When the (110) surface of Ni3Se4Te2 (C2/m) (7.2 Å thin film) is calculated with DFT (LDA), the WF is 5.28 eV.
We ran hybrid DFT (HSE06) on the (001) surface of ScGe (scandium monogermanide) (Pnma) (10.8 Å thin film) and found that its WF is 3.81 eV.
We ran hybrid DFT (HSE06) on the (010) surface of Mo3TaTi (Fmm2) (4.5 Å thin film) and found that its WF is 4.65 eV.
When the (001) surface of C3Ti2V2 (C2/m) (4.9 Å thin film) is calculated with HSE12s (remark: doubtful: a missing or small moment may come from starting with too little spin, or none), the WF is 3.69 eV.
When the (11-20) surface of Hf3P4Ti (P3m1) (7.2 Å thin film) is calculated with r2SCAN+SOC, the WF is 4.12 eV.
We ran DFT (PBEsol) on the (100) surface of ZrCuSi2 (P4/nmm) (5.5 Å film) and found that its WF is 4.29 eV.
We ran DFT (PBEsol) on a (110) film of Y5PdTe4 (about 13 Å thick (on the ordered crystal's own axes), with Se for the outermost Te) and found that its WF is 3.15 eV.
We ran DFT (PBEsol) on the (110) surface of Co2NbV (P4/mmm) (5.9 Å thin film) and found that its WF is 4.33 eV.
When the (001) surface of GeMnSc (P4/nmm) (20.2 Å thin film) is calculated with DFT (r2SCAN) (remark: doubtful), the WF is 2.90 eV.
We ran DFT (PBEsol) on the (101) surface of Br2Cl4Cs2Ir (I4/mmm) (11.9 Å thin film) and found that its WF is 5.58 eV.
We ran DFT (PBEsol) on the (100) surface of Ta5Au (Cmmm) (6.9 Å film) and found that its WF is 4.30 eV.
When a (110) thin film of Co2MgNb (~9 Å thick, outermost Co replaced by Rh) is calculated with DFT (PBEsol), the WF is 4.31 eV.
We ran DFT (r2SCAN) on the (10-10) surface of Al2CGa (P63/mmc) (10.6 Å thin film) and found that its WF is 4.13 eV.
We ran hybrid DFT (HSE06) on the (10-10) surface of Al2B6Mg (P6/mmm) (9.1 Å thin film) (remark: doubtful) and found that its WF is 5.19 eV.
We ran DFT (r2SCAN) on the (110) surface of In5Sn6 (C2/m) (16.2 Å thin film) and found that its WF is 4.21 eV.
We ran r2SCAN+SOC on a 2D sheet of Mo3S10Ta2 (Cm) (1 layer thick) and found that its WF is 6.01 eV.
When the (10-11) surface of FePt3 (P63/mmc) (9.7 Å thin film) is calculated with DFT (PBEsol), the WF is 5.05 eV.
When a (0001) thin film of Co4Fe (slab thickness ca. 8 Å, Miller indices {111} in the underlying cubic lattice, Ni substitution at the outermost Co positions) is calculated with vdW-DF2, the WF is 4.90 eV.
We ran HSE03 on the (100) surface of FeScZr2 (Pnma) (9.4 Å thin film) and found that its WF is 3.40 eV.
We ran DFT (PBEsol) on the (100) surface of Mg2PtAg3O6 (C2/m) (7.6 Å film) and found that its WF is 5.53 eV.
We ran r2SCAN+SOC on the (0001) surface of Al4HfZr2C6 (R-3m) (16.3 Å film) (remark: doubtful) and found that its WF is 4.28 eV.
When the (110) surface of Hf5VRu4 (P4/mmm) (9.1 Å film) is calculated with hybrid DFT (HSE06) (remark: doubtful), the WF is 4.31 eV.
We ran WC on the (100) surface of N3O2Zr8 (C2/m) (15.6 Å thin film) and found that its WF is 3.72 eV.
When the (010) surface of Al5CaNiPd (Imm2) (10.9 Å thin film) is calculated with hybrid DFT (HSE06), the WF is 4.06 eV.